First-principles data

CuGaCl₄ (Pna2₁)
functional: r2SCAN
average Cu Bader charge: 0.67 e
average Ga Bader charge: 1.64 e
average Cl Bader charge: -0.58 e

DyCuSn (P63mc)
functional: r2SCAN
average volume of dysprosium atoms by Bader partitioning: 17.4 Å^3
average volume of copper atoms by Bader partitioning: 18.1 Å^3
average volume of tin atoms by Bader partitioning: 28.4 Å^3

MnIn2I8 (C2/m)
functional: r²SCAN+U+rVV10
volume per atom: 41.0 Å³/atom

Ca₃ZnGa₃ (C2/m)
functional: r2SCAN
hyperbolic bandwidth: 0.00 eV
mean imaginary dielectric constant ε₂ due to interband transitions at wavelengths of 800 to 2500 nm: 27

ScMgZn10 (Pmmm)
functional: r2SCAN
average Sc Bader charge: 1.52 e
average Mg Bader charge: 1.56 e
average Zn Bader charge: -0.31 e

Ta₃Mo₂Mn (Cmmm)
functional: r2SCAN
formation energy: -0.13 eV atom⁻¹

Y3Cu2Au (P4/mmm)
functional: r2SCAN
interband contribution to ε_2 at 3 eV: 6.5
interband contribution to ε_2 at 5 eV: 7.9

MnNiIr₂ (I4̄m2), 193Ir Mössbauer parameters
functional: r2SCAN
⟨δ⟩ relative to Ir metal: 0.69 mm/s